First-principles data

[G0W0 with spin-orbit coupling] AsON (Pmn2_1): calculated band gap = 2.14 eV
[GGA-PBEsol] Sc6Mg6ReAu11Sn12 (Pm): net magnetic moment = 0.00 μB/atom
[r²SCAN] K2N2O5 (P-1): net magnetic moment = 0.00 μB/atom
[HSE] Ga2PtNa (R-3m): calculated band gap = 0.00 eV
[r²SCAN] WCa2TeO8 (P2): bulk modulus = 103 GPa
[r2SCAN+U] monoclinic MoMnSr2O6: shear modulus = 63 GPa, Young's modulus = 164 GPa
[r2SCAN+rVV10, with faces that a learned potential relaxed and DFT didn't] Hg11Te12 (P-42m): formation energy of a 5 nm particle, from slabs that a learned potential relaxed and DFT didn't = -0.045 eV per atom
[an optimally tuned hybrid with spin-orbit coupling] SeO2 (selenium dioxide) (Pmc2_1): calculated band gap = 5.99 eV
[r²SCAN] Fe3MnTh4Si4 (P-42m): largest atomic moment = 2.85 μB, magnetisation = 0.02 T, size of the spin polarisation at Fermi level = 54 %, lead of parallel spins over the best other order = -131 meV per magnetic atom
[HSEsol] Mo7OsRb8Sb8O48 (Cm): calculated band gap = 1.56 eV
[r2SCAN+rVV10] B2AsP (Cmmm): formation energy = -0.15 eV/atom
[r²SCAN] A15 W3Si: bulk modulus = 297 GPa
[r²SCAN] NaMo2O5 (C2/m): calculated band gap = 0.00 eV
[r²SCAN] Ta2In5La5Sr4O24 (P-1), (-131)-oriented surface: surface energy = 1.07 J/m2
[r²SCAN] InScS3 (Pnma): formation energy = -1.44 eV/atom
[r2SCAN+rVV10] Sr2Ca5Cd2Se3S6 (P-3m1): net magnetic moment = 0.00 μB/atom